Q: What does r2SCAN meta-GGA give for AgSn$_2$ intermetallic (P6/mmm)?
A: The electronic density of states near the Fermi level (within about 0.2 eV) is 0.362 states/eV per atom.

Q: What does GGA-PBE give for TiPtSi4 (R-3m)?
A: The electronic density of states near the Fermi level (within about 0.2 eV) is 0.368 states/eV per atom.